Relaxed structures from a DFT study of Bi on As's site at the As core of the Lomer edge dislocation in GaAs (F-43m)

They can include metastable forms and reference structures, such as a clean host or a free molecule. Learned potentials proposed many of the starting structures, and made any amorphous part.

The defect in the dipole's cell (As279BiGa280, charge -2), relaxed in r2SCAN:
560
Lattice="19.9079 -20.1493 -2.0116 19.9108 20.1493 1.9971 0 0 16.0337" pbc="T T T"
Ga 19.951 -17.999 -0.009
As 22.046 -16.564 -0.01
As 18.092 -16.485 -0.006
Ga 24.433 -12.292 -0.011
Ga 20.451 -12.238 -0.007
Ga 16.548 -12.137 -0.007
Ga 12.629 -11.979 -0.004
As 26.508 -10.902 -0.013
As 22.462 -10.807 -0.008
As 10.613 -10.673 -0.004
As 14.637 -10.676 -0.005
As 18.535 -10.75 -0.007
Ga 8.631 -6.674 -0.003
Ga 12.598 -6.673 -0.005
Ga 16.501 -6.561 -0.006
Ga 20.374 -6.473 -0.008
Ga 24.386 -6.471 -0.011
Ga 28.466 -6.422 -0.024
Ga 32.561 -6.406 -0.004
As 10.614 -5.362 -0.004
As 6.725 -5.223 -0.003
As 14.504 -5.224 -0.005
As 18.358 -5.036 -0.006
As 22.322 -5.027 -0.009
As 26.359 -4.987 -0.01
As 34.702 -5.016 -0.037
As 30.49 -4.914 -0.026
Ga 9.4 -1.238 -0.004
Ga 11.834 -1.239 -0.004
Ga 5.554 -0.821 -0.002
Ga 15.68 -0.821 -0.005
Ga 1.543 -0.736 -0.001
Ga 19.694 -0.738 -0.008
Ga 23.733 -0.696 -0.008
Ga 37.327 -0.699 -0.022
Ga 27.786 -0.626 -0.022
As 19.557 -19.399 1.996
Ga 18.308 -15.076 1.999
Ga 22.26 -15.141 1.995
As 20.342 -13.657 1.998
As 24.346 -13.743 1.994
As 16.479 -13.512 1.998
Ga 18.535 -9.356 1.997
Ga 22.465 -9.361 1.997
Ga 26.501 -9.414 1.993
Ga 10.614 -9.331 2
Ga 14.627 -9.331 1.999
As 8.604 -8.015 2.001
As 12.623 -8.015 2
As 16.579 -7.931 1.999
As 20.475 -7.898 1.997
As 24.472 -7.931 1.995
As 28.498 -7.903 1.994
Ga 10.616 -4.03 2.001
Ga 6.846 -3.861 2.002
Ga 14.388 -3.862 2
Ga 18.162 -3.622 1.998
Ga 22.124 -3.595 1.996
Ga 34.924 -3.617 1.989
Ga 26.187 -3.532 1.997
Ga 30.318 -3.474 1.994
As 8.793 -2.512 2.001
As 12.44 -2.514 2.001
As 5.123 -2.212 2.002
As 16.111 -2.213 1.999
As 20.045 -2.144 1.997
As 24.043 -2.118 1.999
As 37.013 -2.12 1.989
As 28.151 -2.021 1.993
Bi 32.746 -2.029 1.993
Ga 8.185 1.908 2.002
Ga 13.049 1.908 2
Ga 4.057 2.101 2.004
Ga 17.178 2.1 1.997
Ga 21.194 2.148 1.999
Ga 25.105 2.216 1.995
Ga 35.949 2.231 1.992
Ga 28.794 2.669 1.996
Ga 32.263 2.681 1.99
As 10.617 3.1 2.001
As 6.243 3.466 2.002
As 14.991 3.465 1.999
As 19.098 3.583 2
As 23.054 3.659 1.996
As 26.769 3.927 1.996
As 34.285 3.94 1.991
As 30.523 4.277 1.993
Ga 8.601 7.709 2
Ga 12.632 7.709 2
Ga 16.708 7.855 1.999
Ga 20.691 7.907 1.997
Ga 24.593 8.008 1.997
Ga 28.507 8.172 1.994
As 10.615 9.229 2
As 14.632 9.247 2.001
As 18.681 9.338 1.997
As 22.606 9.397 1.997
As 26.499 9.474 1.995
Ga 24.64 13.588 1.995
Ga 16.763 13.655 1.981
Ga 20.767 13.674 1.997
As 18.817 15.12 1.998
As 22.782 15.113 1.996
Ga 19.952 -17.999 4.001
As 22.047 -16.564 3.999
As 18.098 -16.478 4.008
Ga 24.434 -12.291 3.999
Ga 20.452 -12.237 4.002
Ga 16.548 -12.136 4.002
Ga 12.629 -11.977 4.005
As 26.508 -10.901 3.998
As 22.463 -10.806 4.001
As 10.613 -10.672 4.005
As 14.637 -10.676 4.003
As 18.535 -10.749 4.001
Ga 8.63 -6.673 4.005
Ga 12.598 -6.673 4.003
Ga 16.501 -6.561 4.003
Ga 20.374 -6.473 4.001
Ga 24.386 -6.471 4.001
Ga 28.466 -6.422 4.012
Ga 32.561 -6.406 3.99
As 10.614 -5.362 4.005
As 6.725 -5.223 4.006
As 14.505 -5.223 4.004
As 18.358 -5.036 4.002
As 22.323 -5.026 4
As 26.359 -4.987 4.004
As 34.702 -5.015 4.016
As 30.49 -4.914 4.014
Ga 9.399 -1.238 4.005
Ga 11.834 -1.239 4.005
Ga 5.553 -0.821 4.007
Ga 15.68 -0.821 4.003
Ga 1.543 -0.737 4.01
Ga 19.694 -0.738 4.002
Ga 23.733 -0.696 4.006
Ga 37.326 -0.699 3.999
Ga 27.787 -0.626 4.01
As 7.751 0.528 4.006
As 13.482 0.527 4.004
As 3.681 0.698 4.009
As 17.554 0.697 4.001
As 21.588 0.748 4.004
As 25.608 0.841 3.999
As 35.479 0.87 4.019
As 29.283 1.336 4.006
As 31.772 1.384 4.021
Ga 10.617 4.626 4.005
Ga 6.405 4.908 4.007
Ga 14.829 4.907 4.003
Ga 18.883 5.005 4.004
Ga 22.835 5.067 4
Ga 26.678 5.301 4
Ga 34.375 5.309 3.998
Ga 30.522 5.575 3.999
As 8.584 6.205 4.005
As 12.649 6.205 4.005
As 16.795 6.404 4.005
As 20.802 6.488 4.001
As 24.663 6.631 4.001
As 28.512 6.839 3.998
As 32.534 6.838 3.998
Ga 10.612 10.734 4.005
Ga 14.64 10.734 4.006
Ga 18.677 10.783 4.002
Ga 22.606 10.791 4.001
Ga 26.51 10.819 3.999
As 12.635 12.242 4.005
As 16.671 12.214 4.003
As 20.665 12.249 4.001
As 24.559 12.22 4
Ga 22.985 16.527 4
Ga 19.026 16.555 4.003
As 21.104 18.007 4.002
Ga 33.3 -0.525 4.138
As 19.554 -19.398 6.004
Ga 18.312 -15.071 6.011
Ga 22.26 -15.141 6.003
As 20.344 -13.654 6.007
As 24.347 -13.744 6.003
As 16.48 -13.509 6.008
Ga 18.536 -9.355 6.005
Ga 22.465 -9.361 6.006
Ga 26.499 -9.416 6.006
Ga 10.613 -9.329 6.008
Ga 14.628 -9.329 6.007
As 8.603 -8.015 6.01
As 12.623 -8.014 6.008
As 16.58 -7.93 6.007
As 20.476 -7.897 6.006
As 24.472 -7.932 6.006
As 28.498 -7.91 6.013
Ga 10.615 -4.03 6.009
Ga 6.843 -3.861 6.01
Ga 14.389 -3.862 6.008
Ga 18.166 -3.622 6.007
Ga 22.136 -3.593 6.004
Ga 26.229 -3.52 6.006
Ga 34.822 -3.514 6.001
Ga 30.514 -3.368 6.002
As 8.791 -2.513 6.009
As 12.44 -2.515 6.009
As 5.119 -2.213 6.011
As 16.113 -2.214 6.008
As 20.051 -2.143 6.005
As 24.062 -2.119 6.009
As 36.993 -2.118 6.001
As 28.212 -2.012 6.007
As 32.842 -2.003 6.047
Ga 8.185 1.908 6.011
Ga 13.049 1.907 6.008
Ga 4.057 2.101 6.013
Ga 17.178 2.1 6.006
Ga 21.193 2.148 6.008
Ga 25.104 2.216 6.005
Ga 35.961 2.24 6.019
Ga 28.788 2.674 6.011
Ga 32.252 2.714 6.017
As 10.617 3.1 6.009
As 6.243 3.465 6.011
As 14.99 3.465 6.008
As 19.097 3.583 6.009
As 23.053 3.658 6.004
As 26.764 3.931 6.006
As 34.289 3.945 6.007
As 30.507 4.294 6.015
Ga 8.601 7.709 6.01
Ga 12.632 7.709 6.009
Ga 16.708 7.856 6.01
Ga 20.691 7.908 6.005
Ga 24.593 8.008 6.005
Ga 28.507 8.172 6.002
As 10.615 9.229 6.01
As 14.632 9.247 6.011
As 18.68 9.338 6.006
As 22.606 9.397 6.005
As 26.499 9.474 6.003
Ga 24.639 13.589 6.003
Ga 16.763 13.655 6.025
Ga 20.766 13.674 6.006
As 18.817 15.12 6.007
As 22.782 15.114 6.004
Ga 19.95 -17.997 8.008
As 22.046 -16.564 8.007
As 18.092 -16.483 8.011
Ga 24.433 -12.292 8.008
Ga 20.454 -12.235 8.01
Ga 16.549 -12.132 8.01
Ga 12.63 -11.972 8.013
As 26.508 -10.903 8.009
As 22.464 -10.805 8.01
As 10.612 -10.669 8.013
As 14.638 -10.672 8.012
As 18.537 -10.747 8.01
Ga 8.63 -6.673 8.014
Ga 12.599 -6.673 8.012
Ga 16.502 -6.561 8.011
Ga 20.378 -6.472 8.01
Ga 24.394 -6.467 8.008
Ga 28.488 -6.399 8.009
Ga 32.563 -6.399 8.006
As 10.614 -5.363 8.013
As 6.724 -5.223 8.014
As 14.505 -5.224 8.012
As 18.36 -5.036 8.011
As 22.328 -5.026 8.008
As 26.371 -4.982 8.01
As 34.681 -4.983 8.002
As 30.526 -4.882 8.006
Ga 9.399 -1.238 8.013
Ga 11.833 -1.239 8.013
Ga 5.551 -0.821 8.015
Ga 15.681 -0.821 8.012
Ga 1.538 -0.737 8.018
Ga 19.695 -0.738 8.01
Ga 23.737 -0.696 8.012
Ga 37.318 -0.692 8.004
Ga 27.788 -0.624 8.008
Ga 33.261 -0.62 8.031
As 7.75 0.527 8.014
As 13.482 0.527 8.012
As 3.679 0.698 8.017
As 17.554 0.697 8.01
As 21.589 0.747 8.012
As 25.608 0.843 8.009
As 35.449 0.849 8.011
As 29.282 1.334 8.011
As 31.773 1.342 8.004
Ga 10.617 4.626 8.014
Ga 6.405 4.908 8.015
Ga 14.828 4.907 8.012
Ga 18.883 5.005 8.013
Ga 22.833 5.067 8.008
Ga 26.675 5.304 8.01
Ga 34.375 5.314 8.01
Ga 30.516 5.588 8.017
As 8.584 6.204 8.014
As 12.649 6.204 8.013
As 16.795 6.403 8.014
As 20.801 6.489 8.009
As 24.66 6.633 8.01
As 28.506 6.847 8.011
As 32.533 6.842 8.008
Ga 10.616 10.735 8.015
Ga 14.635 10.737 8.015
Ga 18.682 10.775 8.016
Ga 22.606 10.791 8.01
Ga 26.509 10.821 8.006
As 16.676 12.2 8.024
As 20.665 12.248 8.011
As 24.558 12.221 8.007
As 12.632 12.252 8.013
Ga 22.977 16.528 8.009
Ga 19.009 16.554 8.012
As 21.092 18.007 8.01
As 19.554 -19.399 10.011
Ga 18.312 -15.071 10.011
Ga 22.26 -15.142 10.011
As 20.344 -13.654 10.013
As 24.346 -13.745 10.011
As 16.48 -13.51 10.012
Ga 18.536 -9.355 10.015
Ga 22.467 -9.36 10.014
Ga 26.505 -9.41 10.01
Ga 10.613 -9.329 10.018
Ga 14.628 -9.329 10.017
As 8.603 -8.015 10.019
As 12.623 -8.014 10.017
As 16.581 -7.93 10.016
As 20.477 -7.897 10.014
As 24.475 -7.93 10.012
As 28.506 -7.898 10.011
Ga 10.615 -4.03 10.018
Ga 6.842 -3.861 10.019
Ga 14.39 -3.862 10.017
Ga 18.167 -3.622 10.015
Ga 22.14 -3.593 10.012
Ga 26.237 -3.519 10.014
Ga 34.813 -3.521 10.007
Ga 30.521 -3.377 10.01
As 8.791 -2.513 10.017
As 12.44 -2.515 10.018
As 5.117 -2.213 10.019
As 16.114 -2.214 10.016
As 20.053 -2.144 10.014
As 24.067 -2.119 10.016
As 36.985 -2.116 10.005
As 28.221 -2.011 10.011
As 32.827 -2.015 10.01
Ga 8.185 1.908 10.019
Ga 13.049 1.907 10.017
Ga 4.056 2.1 10.021
Ga 17.177 2.1 10.014
Ga 21.193 2.148 10.016
Ga 25.102 2.219 10.012
Ga 35.952 2.226 10.009
Ga 28.789 2.673 10.014
Ga 32.259 2.679 10.007
As 10.617 3.099 10.018
As 6.243 3.465 10.019
As 14.99 3.464 10.016
As 19.097 3.582 10.017
As 23.052 3.66 10.012
As 26.765 3.931 10.013
As 34.285 3.936 10.008
As 30.522 4.276 10.01
Ga 8.602 7.709 10.018
Ga 12.632 7.708 10.018
Ga 16.707 7.855 10.017
Ga 20.693 7.904 10.016
Ga 24.591 8.009 10.014
Ga 28.501 8.182 10.011
As 10.617 9.229 10.019
As 14.63 9.248 10.019
As 18.682 9.334 10.019
As 22.605 9.397 10.014
As 26.493 9.48 10.012
Ga 24.638 13.589 10.012
Ga 16.749 13.679 10.018
Ga 20.764 13.674 10.015
As 18.815 15.121 10.016
As 22.78 15.114 10.013
Ga 19.951 -17.999 12.015
As 22.046 -16.565 12.015
As 18.097 -16.479 12.013
Ga 24.433 -12.293 12.014
Ga 20.452 -12.237 12.018
Ga 16.548 -12.137 12.017
Ga 12.629 -11.977 12.02
As 26.508 -10.903 12.011
As 22.463 -10.807 12.017
As 10.613 -10.672 12.022
As 14.638 -10.676 12.02
As 18.535 -10.749 12.018
Ga 8.63 -6.673 12.023
Ga 12.599 -6.673 12.021
Ga 16.502 -6.561 12.02
Ga 20.378 -6.471 12.018
Ga 24.394 -6.467 12.016
Ga 28.487 -6.398 12.013
Ga 32.563 -6.399 12.013
As 10.614 -5.362 12.022
As 6.724 -5.222 12.023
As 14.505 -5.223 12.021
As 18.361 -5.036 12.019
As 22.328 -5.026 12.017
As 26.371 -4.982 12.018
As 34.681 -4.983 12.011
As 30.526 -4.881 12.015
Ga 9.399 -1.238 12.021
Ga 11.833 -1.239 12.021
Ga 5.551 -0.821 12.023
Ga 15.681 -0.821 12.02
Ga 1.538 -0.737 12.025
Ga 19.695 -0.738 12.017
Ga 23.737 -0.696 12.019
Ga 37.318 -0.692 12.007
Ga 27.788 -0.624 12.013
Ga 33.26 -0.621 11.99
As 7.75 0.527 12.023
As 13.482 0.527 12.021
As 3.679 0.698 12.025
As 17.554 0.697 12.018
As 21.589 0.747 12.02
As 25.608 0.843 12.014
As 35.449 0.848 12.007
As 29.281 1.334 12.016
As 31.773 1.342 12.011
Ga 10.617 4.625 12.022
Ga 6.405 4.907 12.023
Ga 14.828 4.906 12.02
Ga 18.882 5.005 12.021
Ga 22.835 5.065 12.017
Ga 26.676 5.304 12.016
Ga 34.375 5.313 12.006
Ga 30.517 5.588 12.004
As 8.584 6.204 12.022
As 12.649 6.203 12.021
As 16.794 6.403 12.022
As 20.803 6.485 12.018
As 24.661 6.632 12.018
As 28.506 6.846 12.011
As 32.533 6.842 12.011
Ga 10.618 10.738 12.022
Ga 14.636 10.738 12.023
Ga 18.676 10.785 12.019
Ga 22.606 10.791 12.019
Ga 26.509 10.821 12.018
As 16.668 12.216 12.02
As 20.664 12.249 12.019
As 24.558 12.221 12.018
As 12.636 12.251 12.022
Ga 22.974 16.527 12.017
Ga 19.002 16.556 12.02
As 21.089 18.006 12.018
As 19.558 -19.399 14.02
Ga 18.308 -15.076 14.022
Ga 22.26 -15.142 14.019
As 20.342 -13.657 14.022
As 24.346 -13.744 14.019
As 16.48 -13.512 14.022
Ga 18.535 -9.356 14.022
Ga 22.464 -9.362 14.021
Ga 26.499 -9.416 14.014
Ga 10.614 -9.331 14.026
Ga 14.628 -9.331 14.024
As 8.604 -8.016 14.027
As 12.624 -8.015 14.025
As 16.58 -7.931 14.024
As 20.476 -7.898 14.022
As 24.471 -7.932 14.019
As 28.498 -7.91 14.009
Ga 10.615 -4.029 14.026
Ga 6.843 -3.861 14.027
Ga 14.389 -3.862 14.025
Ga 18.166 -3.621 14.023
Ga 22.136 -3.593 14.021
Ga 26.229 -3.52 14.022
Ga 34.823 -3.515 14.012
Ga 30.514 -3.369 14.019
As 8.791 -2.512 14.026
As 12.44 -2.514 14.026
As 5.119 -2.213 14.028
As 16.113 -2.214 14.024
As 20.051 -2.143 14.022
As 24.062 -2.119 14.023
As 36.992 -2.118 14.009
As 28.212 -2.012 14.014
As 32.842 -2.003 13.974
Ga 8.185 1.908 14.027
Ga 13.049 1.907 14.025
Ga 4.057 2.101 14.028
Ga 17.178 2.099 14.022
Ga 21.192 2.148 14.023
Ga 25.105 2.216 14.019
Ga 35.96 2.24 13.998
Ga 28.788 2.674 14.017
Ga 32.251 2.714 13.996
As 10.617 3.099 14.026
As 6.243 3.465 14.027
As 14.99 3.464 14.024
As 19.097 3.582 14.025
As 23.053 3.657 14.022
As 26.764 3.931 14.02
As 34.289 3.944 14.009
As 30.506 4.294 14.006
Ga 8.602 7.709 14.026
Ga 12.632 7.708 14.025
Ga 16.707 7.855 14.026
Ga 20.693 7.905 14.02
Ga 24.593 8.007 14.022
Ga 28.507 8.171 14.02
As 10.617 9.229 14.025
As 14.63 9.247 14.026
As 18.682 9.334 14.018
As 22.606 9.396 14.022
As 26.5 9.473 14.021
Ga 24.638 13.59 14.022
Ga 16.749 13.679 14.022
Ga 20.764 13.675 14.023
As 18.815 15.121 14.023
As 22.779 15.114 14.022
Ga 33.301 -0.523 15.882
As 7.751 0.528 16.031
As 13.482 0.527 16.029
As 3.681 0.698 16.033
As 17.554 0.697 16.026
As 21.588 0.748 16.028
As 25.607 0.841 16.024
As 35.48 0.87 15.999
As 29.283 1.335 16.02
As 31.771 1.385 15.993
Ga 10.617 4.626 16.03
Ga 6.405 4.907 16.031
Ga 14.829 4.906 16.028
Ga 18.884 5.005 16.029
Ga 22.835 5.066 16.025
Ga 26.678 5.301 16.026
Ga 34.375 5.309 16.017
Ga 30.522 5.576 16.021
As 8.584 6.204 16.03
As 12.649 6.204 16.03
As 16.796 6.403 16.03
As 20.802 6.488 16.026
As 24.663 6.631 16.027
As 28.512 6.839 16.024
As 32.534 6.838 16.021
Ga 10.616 10.735 16.029
Ga 14.635 10.737 16.03
Ga 18.683 10.775 16.021
Ga 22.607 10.791 16.026
Ga 26.511 10.818 16.025
As 16.676 12.2 16.015
As 20.665 12.248 16.026
As 24.56 12.219 16.025
As 12.632 12.252 16.03
Ga 22.977 16.528 16.026
Ga 19.008 16.554 16.028
As 21.091 18.007 16.027
